We ran AM05 on tetragonal Zr8Cu2GaPd (space group #89) (remark: doubtful: it includes the strain energy of another functional's geometry) and found that its ΔH_mix relative to Zr4CuGa (I422) and Zr4CuPd (I422) is 16.18 meV per atom.